SrZrO3 [Pnma] was studied in G0W0 with spin-orbit coupling, where its calculated energy gap equals 5.9 eV.
yttrium orthoaluminate perovskite was studied in evGW0, where its calculated energy gap equals 8.7 eV.
BaLaMgRuO6 [R3] was studied in hybrid DFT (HSE06), where its calculated energy gap equals 2.5 eV.
KLiS [P4/nmm] was studied in hybrid DFT (HSE06), where its calculated energy gap equals 4.2 eV.
Zn3SeS2 [Cc] was studied in r2SCAN+rVV10, where its calculated energy gap equals 2.4 eV.
Within r2SCAN+rVV10, SiPN3 [P21] is found to have a calculated energy gap of 5.0 eV.
Within hybrid DFT (HSE06), alpha-strontium metasilicate [C2/c] is found to have a calculated energy gap of 6.4 eV.
Within hybrid DFT (HSE06), TlBi2F7 [P21/c] is found to have a calculated energy gap of 5.5 eV.
Ag2GeTeS2 [Imm2] was studied in DFT (r2SCAN), where its calculated energy gap equals 0.4 eV.
Within hybrid DFT (HSE06), CaAs2P [P-1] is found to have a calculated energy gap of 0.2 eV.
Within DFT (r2SCAN), ScCo4Ge6 [R-3m] is found to have a calculated energy gap of 0.0 eV.
U3O8(OH)2 [P-1] was studied in hybrid DFT (HSE06), where its calculated energy gap equals 4.0 eV.